Computed values

triclinic C12H18Cl2N2O2 (P-1)
functional: r²SCAN+rVV10 shifted to the HSE06 gap
refractive index at 589 nm (at 33° from b): 1.56
refractive index at 589 nm (at 18° from c): 1.84
refractive index at 589 nm (at 40° from a): 1.86

CuInF6 (C2/m)
functional: r²SCAN+rVV10 shifted to the HSE06 gap
refractive index at 589 nm (along b): 1.65
refractive index at 589 nm (at 38° from a): 1.72
refractive index at 589 nm (at 51° from c): 1.77

orthorhombic scandium niobium iridium antimonide ScNbIr2Sb2 (Pmn21)
functional: r²SCAN shifted to the HSE06 gap
refractive index at 589 nm (along a): 4.75
refractive index at 589 nm (along b): 4.74
refractive index at 589 nm (along c): 4.74

monoclinic C12H4F6 (C2/c)
functional: r²SCAN+rVV10 shifted to the HSE06 gap
refractive index at 589 nm (at 54° from a): 1.57
refractive index at 589 nm (along b): 1.82
refractive index at 589 nm (at 33° from c): 2.01

Tl2FeSnF6 (Pmmn)
functional: r²SCAN+U shifted to the HSE06 gap
refractive index at 589 nm (along a): 1.95
refractive index at 589 nm (along b): 1.93
refractive index at 589 nm (along c): 1.85

orthorhombic cerium cobalt oxide CeCoO3 (Cmcm)
functional: r²SCAN+U shifted to the HSE06 gap
refractive index at 589 nm (along a): 3.00
refractive index at 589 nm (along b): 2.81
refractive index at 589 nm (along c): 2.87

tetragonal barium antimonide Ba3Sb2 (I-42d)
functional: r²SCAN+rVV10 shifted to the HSE06 gap
refractive index at 589 nm (across c): 3.98
refractive index at 589 nm (along c): 4.01

monoclinic AgFrPS3 (C2/m)
functional: r²SCAN+rVV10 shifted to the HSE06 gap
refractive index at 589 nm (at 8° from a): 2.17
refractive index at 589 nm (along b): 2.22
refractive index at 589 nm (nearly perpendicular to the ab plane): 2.25

triclinic CoPbHBP2O9 (P-1)
functional: r²SCAN+U shifted to the HSE06 gap
refractive index at 589 nm (perpendicular to the ac plane): 1.77
refractive index at 589 nm (at 4° from c): 1.77
refractive index at 589 nm (nearly perpendicular to the bc plane): 1.79

RbMgTiBr6 (C2/c)
functional: r²SCAN+U+rVV10 shifted to the HSE06 gap
refractive index at 589 nm (at 29° from c): 1.82
refractive index at 589 nm (at 30° from a): 1.84
refractive index at 589 nm (along b): 1.85

BiAuO2 (P21/m)
functional: r²SCAN shifted to the HSE06 gap
refractive index at 589 nm (at 11° from a): 2.57
refractive index at 589 nm (along b): 2.85
refractive index at 589 nm (at 15° from c): 2.92

NiAs-type MnSe (P63/mmc)
functional: r²SCAN shifted to the HSE06 gap
refractive index at 589 nm (across c): 3.22
refractive index at 589 nm (along c): 3.26
observed: MnSe (Fm-3m): refractive index = 2.83 (extrapolated to infinite wavelength), refractive index = 3.12 (at 589 nm)